DFT results

Task: estimate the DFT-r2SCAN result for Zn$_2$HgO$_3$ [C2/m, monoclinic].
Answer: mean distance d$_{avg}$ of the 6 nearest atoms from the Zn site 2.220 Å

Q: What does DFT-r2SCAN give for zinc pyrophosphate [P2$_1$/c, monoclinic]?
A: The mean distance d$_{avg}$ of the 6 nearest atoms from the Zn site is 2.142 Å.

Task: estimate the DFT-PBEsol result for Zn$_4$Sn$_2$S$_3$Se$_3$ [Cm, monoclinic].
Answer: mean distance d$_{avg}$ of the 6 nearest atoms from the Zn site 2.860 Å

Q: What does r2SCAN+rVV10 give for Zn$_4$AtI$_7$ [Cm, monoclinic]?
A: The mean distance d$_{avg}$ of the 6 nearest atoms from the Zn site is 2.849 Å.